Calculated properties

In4SiGe3O14 (space group R-3m) by r2SCAN+D3(BJ)-ATM (remark: doubtful: the cell and its end members may not have kept one structure) -> energy of mixing ΔE$_{mix}$ (reference states: In$_2$Si$_2$O$_7$ and In$_2$Ge$_2$O$_7$, both in space group Fd$\bar{3}$m) -0.724 meV per atom
In2SiGeO7 (space group Imma) by PBEsol (remark: doubtful: the cell and its end members may not have kept one structure) -> energy of mixing ΔE$_{mix}$ (reference states: In$_2$Si$_2$O$_7$ and In$_2$Ge$_2$O$_7$, both in space group Fd$\bar{3}$m) -1.967 meV per atom